{"compound": "HfTiO4", "space_group": "Pc", "system": "-0.5% uniaxial strain along [100]", "method": "GGA-PBE", "maximum first-shell O–neighbour separation r_max [angstrom]": 2.181, "average transverse strain [%]": 0.153}
{"compound": "monoclinic Mg₅ZnO₆", "space_group": "#12", "system": "(010) biaxial strain, ε = +1.5%", "method": "GGA-PBE", "maximum first-shell O–neighbour separation r_max [angstrom]": 2.193, "relative change in the (010) interplanar spacing [%]": -0.673}
{"compound": "SnSi3O8", "space_group": "C2", "system": "at 5 GPa", "method": "GGA-PBE", "maximum first-shell O–neighbour separation r_max [angstrom]": 1.643, "volumetric strain [%]": -20.59}
{"compound": "Mg2ZnO3", "space_group": "Immm", "system": "+2% biaxial strain in the (010) plane", "method": "GGA-PBE", "maximum first-shell O–neighbour separation r_max [angstrom]": 2.217, "relative change in the (010) interplanar spacing [%]": -1.601}
{"compound": "monoclinic Ba₂CaB₂O₆", "space_group": "#12", "system": "(001) biaxial strain, ε = -3%", "method": "GGA-PBEsol", "maximum first-shell O–neighbour separation r_max [angstrom]": 1.386, "relative change in the (001) interplanar spacing [%]": 3.763}
{"compound": "WTi2VO8", "space_group": "Pmmm", "method": "GGA-PBE", "maximum first-shell O–neighbour separation r_max [angstrom]": 2.026}
{"compound": "Si2P2O", "space_group": "Cmc21", "system": "+2% biaxial strain in the (001) plane", "method": "GGA-PBE", "maximum first-shell O–neighbour separation r_max [angstrom]": 1.688, "relative change in the (001) interplanar spacing [%]": -0.325}
{"compound": "monoclinic Ba₃Ti₃O₈", "space_group": "#12", "system": "uniaxial strain ε = +1% along [100]", "method": "GGA-PBE", "maximum first-shell O–neighbour separation r_max [angstrom]": 2.069, "average transverse strain [%]": -0.214}
{"compound": "orthorhombic MgCr₂O₄", "space_group": "#36", "system": "uniaxial strain ε = -1% along [001]", "method": "GGA-PBE", "maximum first-shell O–neighbour separation r_max [angstrom]": 2.262, "average transverse strain [%]": 0.241}
{"compound": "orthorhombic TiSO₅", "space_group": "#62", "method": "GGA-PBEsol", "maximum first-shell O–neighbour separation r_max [angstrom]": 1.787}
{"compound": "orthorhombic W₂O₅", "space_group": "#65", "system": "(001) biaxial strain, ε = +0.5%", "method": "rev-vdW-DF2", "maximum first-shell O–neighbour separation r_max [angstrom]": 2.190, "relative change in the (001) interplanar spacing [%]": -0.032}
{"compound": "orthorhombic Te₆O₁₁Br₂", "space_group": "#63", "method": "r2SCAN meta-GGA", "maximum first-shell O–neighbour separation r_max [angstrom]": 2.046}